{"formula": "tantalum vanadium nitride TaV5N10", "sg": "Cm", "xc": "MACE-MPA-0 (machine-learned potential)", "remark": "doubtful: the cell and its end members may not have kept one structure", "energy relative to the composition-weighted average of Ta3N5 and V3N5 in their Cmcm forms [meV atom⁻¹]": 19.84}
{"formula": "tantalum manganese sulfide TaMn2S6", "sg": "C2/m", "case": "2D sheet, 1L nanosheet", "xc": "v2-sregTM", "density of states N(E) averaged over approximately EF ± 0.2 eV [states/eV per atom]": 0.360, "spin polarization around the Fermi energy [%]": -83.39, "max. atomic spin moment ms [μB]": 2.607}
{"formula": "HgGeSe(010)", "sg": "P2_1/m", "case": "d_slab = 5.9 Å", "xc": "r2SCAN", "CBM depth below vacuum [eV]": 4.10}
{"formula": "iridium lead germanide Ir4PbGe3", "sg": "Pm", "xc": "r2SCAN-L", "theoretical bandgap [eV]": 0.00}
{"formula": "intermetallic CrAl", "sg": "P4/nmm", "case": "neutral hydrogen in an interstitial position (H_i), cell size N_atoms = 32", "xc": "PBEsol", "density of states N(E) averaged over approximately EF ± 0.4 eV [states/eV per atom]": 0.538}
{"formula": "intermetallic Ta3V3FeIr", "sg": "R3", "xc": "PBEsol", "density of states N(E) averaged over approximately EF ± 0.4 eV [states/eV per atom]": 0.776, "GH [GPa]": 115.6, "aggregate Young's modulus Y (VRH) [GPa]": 299.3, "largest normal-mode wavenumber at the simulation cell's Brillouin-zone center [1/cm]": 355.1, "energy relative to the composition-weighted average of V6FeIr and Ta6FeIr in their Pm-3 forms [meV atom⁻¹]": 27.45, "Hill-averaged Poisson ratio": 0.295}
{"formula": "calcium ruthenium cobalt arsenide CaRuCoAs2", "sg": "I-4m2", "xc": "HSE06", "theoretical bandgap [eV]": 0.00}
{"formula": "lanthanum iridium palladium arsenide LaIrPdAs2", "sg": "P4/nmm", "case": "lead dopant on an arsenic site (PbAs) (5-fold site), substitution level 1/16", "xc": "PET-OMAD-S (machine-learned potential)", "ΔE_sub [eV]": 0.98}
{"formula": "intermetallic Ti3In2", "case": "(10-11)-oriented film, approximately 8 Å thick, {411} in cubic notation, with thallium replacing the outermost indium", "xc": "MGGAC", "density of states N(E) averaged over approximately EF ± 0.2 eV [states/eV per atom]": 0.674, "spin polarization around the Fermi energy [%]": 8.52, "max. atomic spin moment ms [μB]": 1.080}
{"formula": "intermetallic RuCo5Ni4", "sg": "Pm", "xc": "MACE-MPA-0 (machine-learned potential)", "ΔHf [eV atom⁻¹]": 0.05}
{"formula": "open-framework elemental silicon (Si24)", "case": "nickel substitutional (NiSi) (site 1 of 3), substitution level 1/36", "xc": "HSE06", "theoretical E_gap (HOMO-LUMO) [eV]": 0.426}
{"formula": "Co2SiGe3", "sg": "Pn-3m", "xc": "r2SCAN", "density of states N(E) averaged over approximately EF ± 0.4 eV [states/eV per atom]": 0.427, "energy relative to the composition-weighted average of CoSi2 and CoGe2 in their Fm-3m forms [meV atom⁻¹]": 35.80}
{"formula": "intermetallic Ta4IrCo(101)", "sg": "P4/mcc", "case": "d_slab = 5.9 Å", "xc": "HSE06", "work function [eV]": 4.31}
{"formula": "intermetallic SrMgAl3", "sg": "I-4m2", "case": "neutral magnesium interstitial (Mg_i), pure-element reservoirs, 45-atom supercell", "xc": "SCAN", "remark": "doubtful: it includes the strain energy of another functional's geometry", "E_form [eV]": 1.98}
{"formula": "intermetallic Ru5AuGa6(001)", "sg": "Immm", "case": "d_slab = 12.7 Å", "xc": "PBEsol", "theoretical bandgap [eV]": 0.00}
{"formula": "Ta4FeCu", "sg": "P4/mcc", "case": "Al substituting for Fe, 1 in 4", "xc": "r2SCAN", "unit-cell edge length a [angstrom]": 6.235, "cell length c [angstrom]": 4.917, "mean distance between the dopant and its 10 nearest neighbours [angstrom]": 2.622, "relative change in mean atomic volume [%]": 0.719}
{"formula": "cesium thallium iodide CsTl4I5", "sg": "Immm", "case": "(100) surface, d_slab = 9.9 Å", "xc": "PBEsol", "ionization energy [eV]": 5.09}
{"formula": "HfSeTe", "sg": "C2/m", "case": "2D sheet, 1L nanosheet", "xc": "r2SCAN", "theoretical direct band gap [eV]": 0.432}
{"formula": "barium nickel oxide Ba6Ni5O15", "sg": "R32", "case": "gold dopant on a nickel site (AuNi) (site 2 of 3), substitution level 1/5", "xc": "SOGGA11", "cell spin magnetic moment [μB]": 3.013, "max. atomic spin moment ms [μB]": 1.503}
{"formula": "Co6Pd", "sg": "R-3m", "case": "Ni substituting for Co (site 1 of 3), 4.17% Ni", "xc": "r2SCAN", "density of states N(E) averaged over approximately EF ± 0.4 eV [states/eV per atom]": 0.848, "spin polarization around the Fermi energy [%]": -66.38, "cell spin magnetic moment [μB]": 44.58, "max. atomic spin moment ms [μB]": 2.015}
{"formula": "tungsten titanium sulfide WTi2S6", "sg": "P-31m", "xc": "OFR2", "density of states N(E) averaged over approximately EF ± 0.4 eV [states/eV per atom]": 0.457, "spin polarization around the Fermi energy [%]": 12.00, "max. atomic spin moment ms [μB]": 0.990}
{"formula": "barium arsenide Ba5As2", "sg": "C2/c", "case": "strontium dopant on a barium site (SrBa) (4-fold site), x_Sr = 10%", "xc": "r2SCAN", "density of states N(E) averaged over approximately EF ± 0.4 eV [states/eV per atom]": 0.834}
{"formula": "intermetallic Co2Cu5Al5", "sg": "P3m1", "case": "platinum dopant on a cobalt site (PtCo) (next to 6 Al and 6 Co), x_Pt = 16.7%", "xc": "mBEEF", "density of states N(E) averaged over approximately EF ± 0.4 eV [states/eV per atom]": 0.375, "spin polarization around the Fermi energy [%]": -10.53, "cell spin magnetic moment [μB]": 6.316, "max. atomic spin moment ms [μB]": 1.426}
{"formula": "intermetallic HgSnBi2", "sg": "Fm-3m", "case": "aluminum dopant on a tin site (AlSn), substitution level 1/8", "xc": "r2SCAN", "density of states N(E) averaged over approximately EF ± 0.4 eV [states/eV per atom]": 0.592}